Task: estimate the r2SCAN on HSE06 geometries result for the Ta-F pair (TaHf–FO) in HfZrO4 (Pc) (polar orthorhombic phase, Hf and Zr in alternate (001) planes, charge -1, spin 1/2, on the O site with 2 Hf and 2 Zr at a mean 2.19 Å, about C1 symmetry, nucleus: Hf with 7 O at 2.09 to 2.29 Å, 3.32 Å from the atom with the most spin) (remark: this charge is never the stable one).
Answer: net spin on the atom (in its Voronoi cell) 0.037 electrons

Task: estimate the harmonic transition-state theory on rev-vdW-DF2 result for the elementary step Ir(CH2CHCH)* → CH2CHCH* + Ir* on an Al/Ir-terminated IrAl(110) slab carrying 5.9 preadsorbed Al(CH3) per nm² (supercell area of 1.02 nm²) (remark: this method missed its lab check on clean surfaces' barriers; the layer rearranges into a higher form than its reference, and a lower one may exist; an adsorbed state may be short-lived; the saddle is mainly another motion than the bond's breaking).
Answer: log10 of the forward rate constant in s⁻¹ (200 °C) -7.0, log10 of the forward rate constant in s⁻¹ (300 °C) -3.4 and log10 of the forward rate constant in s⁻¹ (400 °C) -0.8

Q: What does r2SCAN on HSE06 geometries give for substitutional Al on the Y site (AlY) in cubic Y2O3 (Ia-3) (charge -1, spin 1/2, on the Y site with 6 O at a mean 2.28 Å, about C1 symmetry, nucleus: Y with 6 O at 2.22 to 2.47 Å, 3.77 Å from the atom with the most spin)?
A: The net spin on the atom (in its Voronoi cell) is 0.181 electrons.

Task: estimate the LAK on r2SCAN geometries result for an O atom (bonded to 2 In, 1 Ga and 1 Zn; 2.49 Å from the defect) at interstitial H (charge -1; as H on metal; nearest metals Ga at 1.9 Å, Ga at 2.0 Å, In at 2.0 Å, Zn at 2.6 Å and In at 3.3 Å) in amorphous In-Ga-Zn oxide (In:Ga:Zn = 2:3:1) (remark: such values missed their lab check; a learned potential made the glass; usually not the lowest form at this charge; the sign means little, as η is near 1).
Answer: quadrupole coupling C_Q of ¹⁷O -2.16 MHz

Task: estimate the TASK on r2SCAN geometries result for Si3Ge (P-4m2) doped with bismuth to 3.8×10²⁰ cm⁻³ (3.12% of the germanium sites) (neutral dopants arranged periodically in an ordered alloy, fixed undoped r2SCAN cell, without spin-orbit interaction) (remark: the same calculation in HSE06 missed its lab check).
Answer: calculated change in the band gap (undoped host with as many electrons in jellium) -0.014 eV

Q: What does rev-vdW-DF2 give for subsurface interstitial B under the Si-terminated PtSi(011) surface (axes b < a < c, 1.3 B atoms/nm², most stable site 2.37 to 4.73 Å deep) (remark: this method missed its lab check on pure metals; a host atom moved far off its site)?
A: The absorption energy (B taken from gaseous BH3 minus 3/2 H2, negative if exothermic) is 1.18 eV.

Q: What does HSE06 ΔSCF on r2SCAN+rVV10 geometries give for an N atom (in C6H18N3Zr; bonded to 2 C and Zr, and to Al of the surface; one of 2 alike) of reacted ZrCp(NMe2)3 (split into C6H18N3Zr (on Al and O) and C5H5 (on Al)) on bare α-Al2O3(0001) (coverage 0.73 per nm²) (remark: not checked against measurements; other products may be lower)?
A: The core-level N 1s binding-energy shift (relative to N bonded to 2 C and Zr in gaseous ZrCp(NMe2)3, a mean over 3 such atoms) is 1.03 eV.

Task: estimate the r2SCAN ΔSCF result for the Sr-Si pair (SrLa–SiAl) in rhombohedral LaAlO3 (charge 0, atom: Sr with 12 O at 2.58 to 2.86 Å and 2 Al at 3.26 Å, part of the defect) (remark: such values missed their lab check, which had only other elements).
Answer: core-level Sr 3d binding-energy shift (relative to Sr on La's site at charge -1) 0.09 eV, initial-state part of the Sr 3d shift (relative to Sr on La's site at charge -1) 0.08 eV and final-state (screening) part of the Sr 3d shift (relative to Sr on La's site at charge -1) 0.01 eV

Task: estimate the RPBE result for ordered B-for-Al substitution (1 per 2 Al sites) in AlN (P63mc) (wurtzite-type AlBN2, charge-neutral cell with Cm symmetry, B ordered in full (0001) layers) (remark: B has broken a bond, so the cell is no longer wurtzite).
Answer: mean lattice constant a (of the host's cell) 2.735 Å, mean lattice constant b (of the host's cell) 3.186 Å, mean lattice constant c (of the host's cell) 4.870 Å, mean cell angle α (of the host's cell) 102.37 degrees and mean cell angle γ (of the host's cell) 115.41 degrees

Task: estimate the r2SCAN molecular dynamics result for the recoil ejection of H from the surface of (100) face of silicon, 2×1 reconstructed and covered with one hydrogen per dimer atom, after gaining 5.1 HF units per square nanometer (1.18 nm² slab at 0 K, outermost H with 1 bond to substrate Si, launched at 4.345 eV along the outward normal, single run).
Answer: force pulling the H back (at 1.93 fs) 2.73 eV/Å, force pulling the H back (at 4.25 fs) 2.80 eV/Å, force pulling the H back (at 7.39 fs) 1.34 eV/Å, force pulling the H back (at 12.28 fs) 0.57 eV/Å and force pulling the H back (at 18.38 fs) 0.21 eV/Å

Task: estimate the DFT (r2SCAN) result for the nitrogen-vacancy–hydrogen complex near the interface of Si3N4-capped polar GaN (Si3N4/GaN interface #1 (Ga-polar, (0001)), 1.2 Å on the amorphous Si3N4 side) (remark: one site in one model; shallow levels aren't counted; the passivant doesn't stay bonded at the defect).
Answer: stable charge with the Fermi level at the VBM of GaN 2 e and stable charge with the Fermi level at the CBM of GaN 0.00 e

Q: What does rev-vdW-DF2 give for the dissociation of adsorbed Al(C2H5)F2 into adsorbed Al(C2H5)F and F on the Al/Ru-terminated RuAl(110) surface?
A: The Al-F distance in the transition state (breaking bond) is 2.79 Å, the magnitude of the transition state's imaginary frequency (rigid slab) is 87 cm-1, the net Bader charge on the adsorbate in the transition state is -0.14 e and the zero-point correction to the forward barrier is -0.02 eV.

Q: What does PBEsol ΔSCF on r2SCAN+rVV10 geometries give for an F atom (bonded to C; one of 6 alike) of intact adsorbed hexafluoroacetylacetone (enol) on bare InP(110) (coverage 0.68 per nm²) (remark: not checked against measurements)?
A: The core-level F 1s binding-energy shift (relative to F bonded to C in gaseous Hhfac, a mean over 6 such atoms) is -1.88 eV.

Q: What does one-shot HSE06 on r2SCAN+rVV10 orbitals and geometries give for a free-standing (101) slab of polar orthorhombic (Pca21) HfO2 with 8 cation layers (polar c axis, coverage of 3 HCl per 36 Å² on each face) (remark: not checked against measurements; includes the effect of the field from its faces' net charge; it may have no barrier to the lower form; only metastable)?
A: The excess energy per surface area (mean of both faces, relative to the crystal and free HCl at 0 K) is 0.224 J/m² and the energy relative to the bulk monoclinic (P21/c) phase and free HCl at 0 K is 135.4 meV per cation.

Task: estimate the transition-state theory on r2SCAN+rVV10 result for one CO2 molecule in GeS2 in the amorphous state (at the migration bottleneck of one glass model, centred 2.67 Å from the nearest atom before gas insertion, tightest contact 2.88 Å from guest C to host S) (remark: not checked against measurements; a learned potential made the glass; uncertain by an order of magnitude or more; a real film may be far more permeable).
Answer: log10 of the permeability in mol/(m s Pa) (that cell's, dilute gas, 200 °C) -18.9 and log10 of the permeability in mol/(m s Pa) (that cell's, dilute gas, 400 °C) -17.8

Q: What does PBE0-D3(BJ)//ωB97X-D3(BJ) give for the gas-phase proton-transfer reaction TaH2(CH3)Cl2 + H2 → TaH3Cl2 + CH4 (remark: the same calculation in ωB97M-V missed its lab check on activation energies)?
A: The activation enthalpy at 298 K (from separated reactants, singlet path) is 57.0 kJ/mol.